DFT results

## wurtzite AlN, hafnium-carbon pair (Hf_Al–C_N), charge -1, spin 1/2, about Cs symmetry, nucleus: Al with 4 N at 1.85 to 1.91 Å, 5.29 Å from the atom with the most spin
DD-PBE0 on HSE06 geometries results
aluminum-27 nuclear quadrupole coupling eQV_zz/h: 2.44 MHz
∫(ρ↑ − ρ↓) dV over the atom's Voronoi cell: 0.012 electrons

## alpha-Al2O3, hafnium-carbon pair (Hf_Al–C_O), charge 0, spin 1/2, about C1 symmetry, nucleus: Al with 5 O at 1.83 to 2.09 Å and 1 C at 1.94 Å, 1.94 Å from the atom with the most spin
r²SCAN on HSE06 geometries results
aluminum-27 nuclear quadrupole coupling eQV_zz/h: -12.0 MHz
∫(ρ↑ − ρ↓) dV over the atom's Voronoi cell: 0.007 electrons